Calculated properties

crystal  system  functional  remark  result
amorphous In-Ga oxide (In:Ga = 2:1)  Ga atom (bonded to 5 O; 3.18 Å from the defect) at an O vacancy (charge +2; the missing O was bonded to 2 In and 1 Ga; nearest metals In at 2.2 Å, In at 2.2 Å, Ga at 2.9 Å, In at 3.1 Å and Ga at 3.2 Å)  r²SCAN  such values missed their lab check; a learned potential made the glass  quadrupole coupling C_Q of ⁷¹Ga -9.8 MHz; field-gradient asymmetry η 0.80
amorphous In-Ga-O with In:Ga = 1:5  Ga atom (bonded to 4 O; 2.62 Å from the defect) at interstitial H (charge +1; as a hydroxyl; nearest metals Ga at 2.5 Å, Ga at 2.6 Å, In at 2.7 Å, Ga at 3.2 Å and Ga at 3.4 Å)  r²SCAN  such values missed their lab check; a learned potential made the glass; includes a lasting rearrangement of the glass  quadrupole coupling C_Q of ⁷¹Ga 17.3 MHz; field-gradient asymmetry η 0.34
amorphous Ga-Zn oxide (Ga:Zn = 2:1)  Ga atom (bonded to 5 O; 3.51 Å from the defect) at an O vacancy holding one H (charge -1; as H on metal; the missing O was bonded to 2 Ga and 1 Zn; nearest metals Ga at 1.6 Å, Zn at 1.8 Å, Ga at 3.1 Å, Zn at 3.4 Å and Ga at 3.5 Å)  LAK on r²SCAN geometries  such values missed their lab check; a learned potential made the glass; metals trap two of the electrons  quadrupole coupling C_Q of ⁷¹Ga -14.9 MHz
amorphous InGaZnO_x (In/Ga/Zn molar ratio 2/3/1)  Ga atom (bonded to 4 O at 1.84 to 1.88 Å), defect-free, melt-quenched sample 8  LAK on r²SCAN geometries  such values missed their lab check; a learned potential made the glass  quadrupole coupling C_Q of ⁷¹Ga 11.4 MHz
amorphous InGaZnO_x (In/Ga/Zn molar ratio 1/4/1)  Ga atom (bonded to 4 O; 3.52 Å from the defect) at an O vacancy (charge +2; the missing O was bonded to 1 Ga and 2 Zn; nearest metals Ga at 2.2 Å, Zn at 2.4 Å, Zn at 2.6 Å, Ga at 3.2 Å and Ga at 3.5 Å)  r²SCAN  such values missed their lab check; a learned potential made the glass; includes a lasting rearrangement of the glass  quadrupole coupling C_Q of ⁷¹Ga -18.8 MHz; field-gradient asymmetry η 0.51
amorphous Ga-Zn-O with Ga:Zn = 1:1  Ga atom (bonded to 4 O; 3.81 Å from the defect) at interstitial H (charge +1; as a hydroxyl; nearest metals Ga at 2.4 Å, Zn at 2.5 Å, Ga at 2.6 Å, Zn at 3.1 Å and Zn at 3.1 Å)  LAK on r²SCAN geometries  such values missed their lab check; a learned potential made the glass; includes a lasting rearrangement of the glass  quadrupole coupling C_Q of ⁷¹Ga 17.2 MHz
amorphous In-Ga-Zn oxide (In:Ga:Zn = 1:2:1)  Ga atom (bonded to 4 O; 3.45 Å from the defect) at an O vacancy (charge 0; the missing O was bonded to 1 In and 2 Zn; nearest metals Zn at 1.6 Å, In at 1.6 Å, Zn at 1.9 Å, Ga at 3.4 Å and Ga at 3.6 Å)  r²SCAN  such values missed their lab check; a learned potential made the glass  quadrupole coupling C_Q of ⁷¹Ga 21.9 MHz; field-gradient asymmetry η 0.81
amorphous In-Ga-O with In:Ga = 1:2  Ga atom (bonded to 5 O; 2.34 Å from the defect) at interstitial H (charge -1; as a hydroxyl; nearest metals Ga at 2.3 Å, In at 2.5 Å, In at 2.5 Å, In at 2.8 Å and Ga at 3.1 Å)  LAK on r²SCAN geometries  such values missed their lab check; a learned potential made the glass; metals trap two of the electrons, and in HSE06 such forms are almost never as stable as charge +1; includes a lasting rearrangement of the glass  quadrupole coupling C_Q of ⁷¹Ga 18.7 MHz
amorphous Ga-Zn-O with Ga:Zn = 5:1  Ga atom (bonded to 4 O; 3.08 Å from the defect) at an O vacancy holding two H (charge +2; as one H on metal and a hydroxyl; the missing O was bonded to 3 Ga; nearest metals Ga at 1.9 Å, Ga at 2.0 Å, Ga at 2.1 Å, Zn at 3.0 Å and Ga at 3.1 Å)  HSE06 on r²SCAN geometries  such values missed their lab check; a learned potential made the glass  quadrupole coupling C_Q of ⁷¹Ga 17.8 MHz
Ga$_{2}$O$_{3}$ in the amorphous state  Ga atom (bonded to 5 O at 1.91 to 2.14 Å), defect-free, melt-quenched sample 5  LAK on r²SCAN geometries  such values missed their lab check; a learned potential made the glass  quadrupole coupling C_Q of ⁷¹Ga 16.4 MHz
amorphous InGaZnO_x (In/Ga/Zn molar ratio 1/3/2)  Ga atom (bonded to 4 O at 1.80 to 1.89 Å), defect-free, melt-quenched sample 8  LAK on r²SCAN geometries  such values missed their lab check; a learned potential made the glass  quadrupole coupling C_Q of ⁷¹Ga -16.3 MHz
amorphous In-Ga oxide (In:Ga = 1:1)  Ga atom (bonded to 4 O at 1.79 to 1.89 Å) (the lower in coupling of 2 such), defect-free, quenched sample 5  LAK on r²SCAN geometries  such values missed their lab check; a learned potential made the glass  quadrupole coupling C_Q of ⁷¹Ga -20.7 MHz
reduced-density amorphous InGaZnO$_{4}$ (ρ = 4.75 g cm⁻³)  Ga atom (bonded to 4 O; 3.48 Å from the defect) at an O vacancy holding two H (charge 0; as two H on metals; the missing O was bonded to 2 In, 1 Ga and 1 Zn; nearest metals In at 2.0 Å, Ga at 2.3 Å, Zn at 2.6 Å, In at 2.6 Å and Zn at 3.5 Å)  r²SCAN  such values missed their lab check; a learned potential made the glass; includes a lasting rearrangement of the glass  quadrupole coupling C_Q of ⁷¹Ga -26.4 MHz; field-gradient asymmetry η 0.88
amorphous InGaZnO_x (In/Ga/Zn molar ratio 1/1/4)  Ga atom (bonded to 4 O; 3.80 Å from the defect) at an O vacancy holding one H (charge -1; as H on metal; the missing O was bonded to 1 In and 2 Zn; nearest metals Zn at 1.6 Å, Zn at 1.8 Å, In at 1.8 Å, In at 2.8 Å and Zn at 2.8 Å)  r²SCAN  such values missed their lab check; a learned potential made the glass; metals trap two of the electrons, and in HSE06 such forms are almost never as stable as charge +1  quadrupole coupling C_Q of ⁷¹Ga 15.3 MHz; field-gradient asymmetry η 0.70
amorphous InGaZnO_x (In/Ga/Zn molar ratio 1/3/6)  Ga atom (bonded to 4 O; 1.99 Å from the defect) at an O vacancy (charge +2; the missing O was bonded to 2 Ga and 1 Zn; nearest metals Ga at 1.6 Å, Ga at 2.0 Å, Zn at 2.4 Å, Ga at 3.3 Å and Zn at 3.3 Å)  r²SCAN  such values missed their lab check; a learned potential made the glass; includes a lasting rearrangement of the glass  quadrupole coupling C_Q of ⁷¹Ga 18.8 MHz; field-gradient asymmetry η 0.85
amorphous In-Ga-Zn oxide (In:Ga:Zn = 2:1:1)  Ga atom (bonded to 5 O; to 4 O without the defect; 3.22 Å from the defect) at an O vacancy (charge +2; the missing O was bonded to 1 In, 2 Ga and 1 Zn; nearest metals In at 1.9 Å, Ga at 2.2 Å, Zn at 2.2 Å, Ga at 2.3 Å and Zn at 2.9 Å)  r²SCAN  such values missed their lab check; a learned potential made the glass  quadrupole coupling C_Q of ⁷¹Ga -15.3 MHz; field-gradient asymmetry η 0.89